* HI adsorbed on Al-terminated Al3Ti(110) precovered with 6.4 I per nm², 1.4 nm² cell: r2SCAN+rVV10//rev-vdW-DF2 (remark: the same calculation in rev-vdW-DF2 missed its lab check on clean surfaces; an adsorbed state may be short-lived; the layer has a lower arrangement that the search missed) change in adsorption energy from the clean surface (positive if weaker) -0.02 eV
* adsorbed HI on tetragonal MoSi2(112) (Si termination, 5.6 I/nm² preadsorbed), 1.24 nm² cell: rev-vdW-DF2 (remark: this method missed its lab check on clean surfaces; the surface itself rearranges; an adsorbed state may be short-lived; the search may have missed a lower arrangement of the layer) change in adsorption energy from the clean surface (positive if weaker) 0.10 eV
* HCO adsorbed on the Rh(111) surface precovered with 9.9 × 10^14 F atoms/cm², 1.01 nm² cell: optB88-vdW//rev-vdW-DF2 (remark: the same calculation in rev-vdW-DF2 missed its lab check on clean surfaces; an adsorbed state may be short-lived) change in adsorption energy from the clean surface (positive if weaker) 0.21 eV
* Si3H8 adsorbed at 5.7 CO nm⁻² precoverage on the Ni-terminated δ-Ni2Si(100) surface (axes b<a<c), 1.05 nm² cell: RPBE//rev-vdW-DF2 (remark: the same calculation in rev-vdW-DF2 missed its lab check on clean surfaces; the layer rearranges into a higher form than its reference, and a lower one may exist; it may split as it lands; an adsorbate has partly split) change in adsorption energy from the clean surface (positive if weaker) 2.01 eV
* HCOO adsorbed on Mo(321) precovered with 3.0 (CH3)3CN per nm², 1.67 nm² cell: optB88-vdW//rev-vdW-DF2 (remark: the same calculation in rev-vdW-DF2 missed its lab check on clean surfaces; the layer rearranges into a higher form than its reference, and a lower one may exist; the layer has a lower arrangement that the search missed; the search may have missed a lower arrangement of the layer; the clean surface's cell may differ in width) change in adsorption energy from the clean surface (positive if weaker) 0.07 eV
* HCOOH adsorbed on Ru(0001) precovered with 1.3 hfac per nm², 1.59 nm² cell, hfac: hexafluoroacetylacetonate: RPBE//rev-vdW-DF2 (remark: the same calculation in rev-vdW-DF2 missed its lab check on clean surfaces; an adsorbed state may be short-lived; the clean surface's cell may differ in width) change in adsorption energy from the clean surface (positive if weaker) -0.10 eV
* SiH3SiH2SiH2 adsorbed on silicon-terminated Mo3Si(110) after deposition of 8.9 at./nm² of silicon, 1.35 nm² cell: r2SCAN+rVV10//rev-vdW-DF2 (remark: the same calculation in rev-vdW-DF2 missed its lab check on clean surfaces; an adsorbate has partly split) change in adsorption energy from the clean surface (positive if weaker) 1.17 eV
* HI adsorbed on silicon-terminated NbSi2(10-12) after deposition of 9.8 at./nm² of silicon, 1.53 nm² cell: RPBE//rev-vdW-DF2 (remark: the same calculation in rev-vdW-DF2 missed its lab check on clean surfaces; an adsorbed state may be short-lived; it binds differently on the clean surface) change in adsorption energy from the clean surface (positive if weaker) 0.06 eV
* HCO adsorbed on the MeCp-precovered Ir(211) surface (1.6 MeCp/nm²), 1.82 nm² cell: optB88-vdW//rev-vdW-DF2 (remark: the same calculation in rev-vdW-DF2 missed its lab check on clean surfaces; the clean surface's cell may differ in width) change in adsorption energy from the clean surface (positive if weaker) -0.02 eV
* PF3 adsorbate on the RhAl(110) slab with mixed Al–Rh termination and a pre-existing P adlayer of 7.9 atoms/nm², 1.01 nm² cell: rev-vdW-DF2 (remark: this method missed its lab check on clean surfaces; the layer has a lower arrangement that the search missed; the search may have missed a lower arrangement of the layer; it binds differently on the clean surface) change in adsorption energy from the clean surface (positive if weaker) 1.34 eV
* SiHCl3 adsorbed on silicon-terminated RhSi(011) with the MnP structure (lattice axes b < a < c) and a precoverage of 7.6 Cl per nm², 1.58 nm² cell: rev-vdW-DF2 (remark: this method missed its lab check on clean surfaces; it binds differently on the clean surface) change in adsorption energy from the clean surface (positive if weaker) 0.17 eV
* Al(CH3)3 adsorbed on Al-terminated Al3Ta(110) precovered with 5.7 I per nm², 1.4 nm² cell: RPBE//rev-vdW-DF2 (remark: the same calculation in rev-vdW-DF2 missed its lab check on clean surfaces; the layer rearranges into a higher form than its reference, and a lower one may exist; it may split as it lands; an adsorbed state may be short-lived; it binds differently on the clean surface) change in adsorption energy from the clean surface (positive if weaker) 0.69 eV
* WCl5 at Si-terminated WSi2(112) (tetragonal polymorph) precovered by 4.8 CH3 per nm², 1.24 nm² cell: RPBE//rev-vdW-DF2 (remark: the same calculation in rev-vdW-DF2 missed its lab check on clean surfaces; an adsorbed state may be short-lived; it binds differently on the clean surface) change in adsorption energy from the clean surface (positive if weaker) 1.48 eV
* Al(C2H5)3 adsorbed on Al-terminated γ-TiAl(110) precovered with 6.6 C2H5 per nm², 1.37 nm² cell: rev-vdW-DF2 (remark: this method missed its lab check on clean surfaces; the surface itself rearranges; an adsorbed state may be short-lived; it may split as it lands; may include a further rebuilding of the surface; it binds differently on the clean surface) change in adsorption energy from the clean surface (positive if weaker) 0.49 eV
* Co(tmeda)Cl2 adsorbed on Co/Si-terminated CoSi(100) precovered with 10.2 H per nm², 1.56 nm² cell, tmeda: tetramethylethylenediamine: r2SCAN+rVV10//rev-vdW-DF2 (remark: the same calculation in rev-vdW-DF2 missed its lab check on clean surfaces; the energy of spin polarization is rev-vdW-DF2's; the slab's lower magnetic state isn't used) change in adsorption energy from the clean surface (positive if weaker) 2.37 eV
* Ti(N(CH3)2)4 adsorbed on Si-terminated C54-TiSi2(111) precovered with 13.2 H per nm², 1.82 nm² cell: RPBE//rev-vdW-DF2 (remark: the same calculation in rev-vdW-DF2 missed its lab check on clean surfaces; the surface itself rearranges; the layer rearranges into a lower form than its reference; the layer has a lower arrangement that the search missed; the search may have missed a lower arrangement of the layer; may include a further rebuilding of the surface; the clean surface was searched harder than the layer) change in adsorption energy from the clean surface (positive if weaker) -0.10 eV
* AlH3(N(CH3)3) adsorbed on Al/Sc-terminated Al3Sc(111) precovered with 3.0 (Cp) per nm², 2.03 nm² cell: RPBE//rev-vdW-DF2 (remark: the same calculation in rev-vdW-DF2 missed its lab check on clean surfaces; the surface itself rearranges; an adsorbed state may be short-lived; it may split as it lands; may include a further rebuilding of the surface; the clean surface's cell may differ in width) change in adsorption energy from the clean surface (positive if weaker) 0.68 eV
* Al(CH3CH(CH2)CH3)3 adsorbed on Al-terminated RuAl(100) precovered with 1.2 dmbd per nm², 1.61 nm² cell, dmbd: 2,3-dimethylbutadiene: rev-vdW-DF2 (remark: this method missed its lab check on clean surfaces; it binds differently on the clean surface) change in adsorption energy from the clean surface (positive if weaker) 0.60 eV
* Ni(CH3CH(CH3)NCHCHNC(CH3)CH3)(iPr-dad) adsorbed on Ni/Si-terminated NiSi(111) precovered with 13.0 Si per nm², 1.54 nm² cell, iPr-dad: 1,4-diisopropyl-1,4-diazabutadiene: optB88-vdW//rev-vdW-DF2 (remark: the same calculation in rev-vdW-DF2 missed its lab check on clean surfaces; the surface itself rearranges; the search may have missed a lower arrangement of the layer; the clean surface was searched harder than the layer) change in adsorption energy from the clean surface (positive if weaker) 1.21 eV